Computed values

(101) face of α-cristobalite SiO2 carrying 4.9 OCH3 per nm², etch step (*O)3Si(OCH3) + HCl(g) → (*O)3SiCl + CH3OH(g) (HCl replacing OCH3), 1.63 nm² supercell | transition-state theory on r2SCAN+rVV10 (remark: this method missed its lab check on barriers) | log10 reaction rate (s⁻¹ per free site, from gas, 1 Torr, 25 °C): -15.6 | log10 reaction rate (s⁻¹ per free site, from gas, 1 Torr, 250 °C): -8.0 | log10 reaction rate (s⁻¹ per free site, from gas, 1 Torr, 600 °C): -3.9 | log₁₀ of the surface reaction rate constant k (s⁻¹) from the adsorbed state at 25 °C: -11.6 | log₁₀ of the surface reaction rate constant k (s⁻¹) from the adsorbed state at 250 °C: -1.6 | log₁₀ of the surface reaction rate constant k (s⁻¹) from the adsorbed state at 600 °C: 3.6